Formula & Symmetry & Theory & Result \\
\hline
Cu$_{3}$Co$_{3}$S$_{8}$ & R-3m & DFT (r2SCAN) & E$_{form}$ -0.41 eV per atom \\
TmPdSn & Pnma & DFT (r2SCAN) & electric field gradient V$_{zz}$ at Pd 4.73 ×10²¹ V/m²; electric field gradient asymmetry η at the palladium nucleus 0.21; magnitude of C$_{Q}$(Pd) 75.5 MHz; highest Pd NQR frequency 22.5 MHz; electric field gradient V$_{zz}$ at Sn 12.1 ×10²¹ V/m²; electric field gradient asymmetry η at the tin nucleus 0.03 \\